Computed values

formula & symmetry & case & lab value & theory & remark & EA [eV] \\
\hline
tetragonal HfO$_{2}$ & - & (1 0 0) face, slab thickness = 9.0 Å & HfO2 (phase not stated): electron affinity = 2.5 eV & DFT-LDA & - & 2.3 \\
matlockite-type BaFCl & P4/nmm & (100) surface, 6.6 Å film & - & DFT-LDA & - & 1.5 \\
InGa$_{5}$S$_{6}$ & - & 2D form & - & DFT (PBE) & doubtful & 4.1 \\
orthorhombic SrSnO$_{3}$ & Pnma & (0 0 1) face, slab thickness = 8.7 Å & - & DFT (PBE) & - & 4.7 \\
TiSiN$_{2}$O & Cc & (0 1 0) face, slab thickness = 5.8 Å & - & DFT-LDA & - & 3.6 \\
SnSi$_{2}$Ge$_{3}$ & Imm2 & (0 1 0) face, H-passivated thin film, t = 6.1 Å & - & DFT (PBE) & - & 3.5 \\
WMoSSe$_{3}$ & Pmn2$_{1}$ & 2D form, 2 monolayers & - & r2SCAN+D3(BJ) & doubtful & 3.8 \\
HfTiO$_{4}$ & Pmc2$_{1}$ & (1 1 0) face, slab thickness = 7.1 Å & - & DFT (PBE) & - & 4.1 \\